1. Mg2GeS4 (space group I-42m, no. 121): r2SCAN Bader volume averaged over Mg sites 6.5 Å3, Bader volume averaged over Ge sites 12.7 Å3, Bader volume averaged over S sites 35.7 Å3